[ωB97M-V/SMD//B3LYP-D4] combined attack of H3PO4 and H3O⁺ on a Si(OH)3-OSiH3 cluster representing SiO2 with Si–O bond rupture in aqueous medium, 3 further explicit waters, etchant at 1 mol/L, its parts already together, associative path (remark: this method missed its lab check): G(reactant complex) − G(separated reactants) at 25 °C = 20.5 kJ/mol, ΔG_TS1 vs. isolated reactants (Si–O bond making plus 2 H transfers, T = 25 °C) = 68.4 kJ/mol, free-energy difference at 25 °C (first intermediate, an adduct, minus separated reactants) = 55.1 kJ/mol, ΔG(separated reactants → TS2) at 25 °C (H transfer) = 75.4 kJ/mol, ΔG of the second intermediate vs. separated reactants (adduct, 25 °C) = 68.0 kJ/mol, free energy of the third transition state (Si-O bond breaking with hydrogen transfer) with respect to the isolated reactants at 25 °C = 71.4 kJ/mol
[RPBE//r2SCAN+rVV10] (101) face of α-cristobalite (SiO2) bearing 4.9 single silanols (≡Si–OH) per square nanometre, reaction Zr-O-H* + Ti(OMe)4 → Zr-O-Ti(OMe)3* + MeOH (next cycle's ligand exchange; following O-H* + ZrCl4 → O-ZrCl3* + HCl and then O-ZrCl3* + H2O → O-ZrCl2(OH)* + HCl and then O-ZrCl2(OH)* + H2O → O-ZrCl(OH)2* + HCl and then O-ZrCl(OH)2* + H2O → O-Zr(OH)3* + HCl; the grafted Zr is bonded to one O and one OH of the surface), 1.63 nm² cell (remark: not checked against measurements): pre-reaction adsorption energy (negative = energetically favorable) = -0.45 eV, reaction energy with reactants and products at infinite separation = -0.09 eV, reaction energy from separated reactants to separated products at the most favorable site found = -0.15 eV, E(adsorbed products before desorption) − E(separated reactants) = -0.45 eV, ΔE_des (gaseous product) = 0.36 eV
[r2SCAN+rVV10//rev-vdW-DF2] surface reaction CH3C(CH2)O(ads) + O(ads) → CH3C(CH)O(ads) + OH(ads) on W(110) (remark: not checked against measurements): ΔE_rxn (species adsorbed separately) = 0.67 eV
[transition-state theory on RPBE//r2SCAN+rVV10] diamond(111):H, reaction SiH3(g) + H* → SiH4(g) (abstraction by a radical) at a surface C atom, 0.88 nm² cell (remark: r2SCAN+rVV10 missed its lab check on barriers): log10 of the rate in s⁻¹ per unoccupied site for gas-phase reactant at 1 Torr crossing the barrier at 700 °C = 0.8, log10 of the rate in s⁻¹ per unoccupied site for gas-phase reactant at 1 Torr crossing the barrier at 900 °C = 1.5, log10 of the rate in s⁻¹ per unoccupied site for gas-phase reactant at 1 Torr crossing the barrier at 1100 °C = 2.0
[ωB97X-D3(BJ)] gaseous RhH(Me-amd)Br(CO)2, Me-amd: N,N'-dimethylacetamidinate: dipole moment = 3.90 D
[DFT-r2SCAN] amorphous indium gallium zinc oxide with an atomic ratio of In:Ga:Zn = 1:1:2, Zn atom (bonded to 4 O; 2.82 Å from the defect) at interstitial H (charge -1; as H on metal; nearest metals Ga at 1.7 Å, Zn at 2.2 Å, In at 2.2 Å, Zn at 2.8 Å and In at 3.1 Å) (remark: such values missed their lab check; a learned potential made the glass; usually not the lowest form at this charge): C_Q(⁶⁷Zn) = 13.1 MHz, ηQ = 0.89
[harmonic transition-state theory on RPBE//rev-vdW-DF2] loss of one O atom from adsorbed MoO2Br2 to the Mo(321) surface, leaving MoOBr2* and O*, at a hydrogen precoverage of 10.8 atoms per nm², 1.11 nm² cell (remark: may be too fast, as any rise to the separated fragments isn't counted; further bonds break past the saddle): log10 of the probability of reaction per impinging gas molecule at 300 °C, provided the layer does not block it = 0.0
[rev-vdW-DF2] Si(111), with one OH on each top Si atom, ordered monolayer of the aminosilane C8H21NSi (O-H* + R-SiMe2(NMe2) → O-SiMe2R* + HNMe2, R = butyl), 3.13 molecules per nm², 2 per cell (remark: this kind of calculation missed its lab check; such tilts were far too large): average inclination of the tails to the substrate normal = 12 deg
[DFT-r2SCAN] cubic Y2O3, interstitial Mn (remark: may be far off, from a poor partition): QTAIM charge of the Mn atom with the defect in the +4 charge state = 1.85 e, QTAIM charge of the Mn atom with the defect in the +3 charge state = 1.62 e, QTAIM charge of the Mn atom with the defect in the +2 charge state = 1.30 e, QTAIM charge of the Mn atom with the defect in the +1 charge state = 0.74 e, QTAIM charge of the Mn atom with the defect in the 0 charge state = 0.29 e, QTAIM charge of the Mn atom with the defect in the -1 charge state = -0.12 e
[RPBE//r2SCAN+rVV10] hydroxylated α-Al2O3(0001), with 15.3 bridging OH per nm², reaction O-H* + Mn(iPr-amd)2 → O-Mn(iPr-amd)* + HiPr-amd (first ligand exchange; iPr-amd = N,N'-diisopropylacetamidinato), 1.37 nm² cell (remark: not checked against measurements; a bond of the adsorbed molecule has already changed): ΔE_ads before reaction (negative if bound) = 2.08 eV
[DFT-r2SCAN] RhSi in Pnma, interstitial He, most stable site, He next to 4 Si and 5 Rh: nearest He–Si separation = 2.01 Å, nearest He–Rh separation = 2.36 Å, distance between the He atom and the closest Si site of the perfect lattice = 1.86 Å
[r2SCAN+rVV10] hydroxylated monoclinic HfO2 (-111) facet with 2.3 terminal OH and 2.3 μ-OH groups per nm², surface O atom (bonded to Hf, and to Sb of the adsorbate; accepting an H bond from O; level with the adsorbate-free surface's top heavy atom) beside the adsorbed product of the step O-H* + Sb(NMe2)3 → O-Sb(NMe2)2* + HNMe2, coverage 0.76 per nm² (remark: the product may have lower forms): d_O-Hf = 2.08 Å, d(O–Sb_ads) = 1.92 Å, H···A hydrogen-bond length (accepted from O) = 1.88 Å
[rev-vdW-DF2] bare Al(111), band of the bend of CH bonded to two C (mixed with the C-C stretch of CH bonded to two C; bend of CH bonded to two C and Ru; the highest in wavenumber of 6 such; one mode per cell) at the reacting site after the step RuCp2 → Ru(C5H5)* + C5H5*, 1.1 nm² cell (remark: such values missed their lab check in r2SCAN+rVV10; the product may have lower forms): wave number (harmonic) = 1396 cm^-1
[PBEsol ΔSCF on HSE06+D3(BJ) geometries] amorphous HfO2 on monolayer MoS2, O atom (bonded to 1 H at 0.99 Å and 3 Hf at 2.27 to 2.29 Å; bonded to the added H; 5.0 Å into the amorphous HfO2 from the interface) at interstitial H (charge +1; 5.4 Å into the amorphous HfO2 from the interface) in a stack (remark: atoms' shifts narrowly missed their lab check; one small model of the interface): O 1s core-level shift with respect to the mean binding energy in the interior of a-HfO2 without the defect = 1.50 eV, O 1s ΔBE (initial-state part, ref. mean BE inside a-HfO2 without the defect) = 0.97 eV, ΔBE(O 1s), final-state component, w.r.t. avg. BE inside defect-free a-HfO2 = 0.53 eV
[LAK on r2SCAN geometries] amorphous In-Zn-O with In:Zn = 1:2, O atom (bonded to 3 Zn; 1.67 Å from the defect) at interstitial H (charge -1; as a hydroxyl; nearest metals Zn at 2.2 Å, Zn at 2.5 Å, Zn at 2.6 Å, In at 2.8 Å and In at 2.9 Å) (remark: such values missed their lab check; a learned potential made the glass; it may ionize in a larger cell; metals trap two of the electrons, and in HSE06 such forms are almost never as stable as charge +1): ¹⁷O quadrupole coupling C_Q (eQV_zz/h) = 4.12 MHz
[TASK on r2SCAN+rVV10 geometries] a shorted capacitor of polar (Pca21) Hf0.5Zr0.5O2 (001) between W(110) electrodes, 8 cation planes thick, ordered alloy, bcc W strained to fit the film, abrupt single-domain model, polarization counted from cubic fluorite, with Nb in place of all the outermost cations and 1/2 O added for each outermost cation at its top interface, at the bottom electrode (remark: the same calculation in r2SCAN+rVV10 missed its lab check; includes any change in the interface's bonding): Φn(P away from electrode) − Φn(P toward electrode) = -0.57 eV
[binary-encounter-Bethe (BEB) theory on G0W0 levels//ωB97X-D3(BJ)] gaseous Mo(MeCp)(CO)2(NO), name: dicarbonyl(methylcyclopentadienyl)(nitrosyl)molybdenum (remark: not checked against measurements): total EI cross section (50 eV) = 27.5 Å², total EI cross section (70 eV) = 29.5 Å², total EI cross section (100 eV) = 29.1 Å², total EI cross section (200 eV) = 23.7 Å², total EI cross section (500 eV) = 14.2 Å², total EI cross section (1000 eV) = 8.67 Å²
[ωB97X-D3(BJ)] product complex (PC) for the ligand exchange RhCl3(g) + In(CH3)3(g) → Rh(CH3)Cl2(g) + In(CH3)2Cl(g), singlet: r(In–Cl) for the bond made in the reaction = 2.33 Å, In-Cl MBO (bond formed on reaction) = 0.99
[r2SCAN+rVV10] single Re atom on free-standing monolayer 1H-MoSe2 with one Se of the top layer substituted by O, where it lands from above: Bader charge of Re = 0.59 e, μ_Re (Hirshfeld) = 0.71 μB, total magnetic moment = 1 μB, minimum Re–O separation = 2.15 Å, minimum Re–Mo separation = 2.23 Å, minimum Re–Se separation = 2.34 Å
[rev-vdW-DF2] reaction Ru(Me-amd)2(CO)2* + O* → Ru(Me-amd)(CO)2* + CH3NC(CH3)(O)NCH3* on Ru(0001), Me-amd: N,N'-dimethylacetamidinate (remark: the saddle is only one stage's, and another may be higher; the barrier may be far too high, as the path may not begin at the reactant's lowest pose; DFT didn't follow the whole path): Ru-N bond length in the transition state (breaking bond) = 2.87 Å, TS C···O distance (bond formation) = 1.38 Å, modulus of the imaginary harmonic frequency of the transition structure on a rigid slab = 81 cm^-1, total net Bader charge of the adsorbed species in the TS geometry = -1.50 e, ZPE difference between transition state and initial state = -0.06 eV
[DFT-r2SCAN] amorphous In-Zn-O with In:Zn = 5:1, O atom (bonded to 4 In; 3.53 Å from the defect) at an O vacancy (charge +2; the missing O was bonded to 3 In; nearest metals In at 2.5 Å, In at 2.6 Å, In at 2.6 Å, In at 3.4 Å and In at 3.4 Å) (remark: such values missed their lab check; a learned potential made the glass; the sign means little, as η is near 1): ¹⁷O quadrupole coupling C_Q (eQV_zz/h) = 2.56 MHz, ηQ = 0.94
[r2SCAN-D4//ωB97X-D3(BJ)] the gas-phase dissociative electron attachment e⁻ + AsMe2(tBu) → AsMe2⁻ + tBu (remark: not checked against measurements): thermochemical reaction threshold ΔE(0 K) = 1.56 eV
[DFT-r2SCAN] amorphous InGaZnO4 (cooled at 270 K/ps), O atom (bonded to 1 Ga and 2 Zn; 3.74 Å from the defect) at interstitial H (charge -1; as a hydroxyl; nearest metals Zn at 2.3 Å, Zn at 2.4 Å, In at 3.0 Å, Ga at 3.0 Å and In at 3.0 Å) (remark: such values missed their lab check; a learned potential made the glass; metals trap two of the electrons, and in HSE06 such forms are almost never as stable as charge +1): ¹⁷O quadrupole coupling C_Q (eQV_zz/h) = 5.29 MHz, ηQ = 0.54
[r2SCAN ΔSCF] amorphous In-Ga-O with In:Ga = 1:2, Ga atom (with a share of the trapped electrons; neighbours O at 1.85, 1.90 and 1.96 Å; nearest metal In at 2.70 Å; 1.51 Å from the defect) at an O vacancy (charge 0; the missing O was bonded to 1 In and 2 Ga; nearest metals Ga at 1.5 Å, In at 1.9 Å, Ga at 2.4 Å, In at 3.2 Å and Ga at 3.6 Å) (remark: not checked against measurements; a learned potential made the glass): EB(Ga 2p) − ⟨EB(Ga 2p, defect-free film)⟩ = -0.40 eV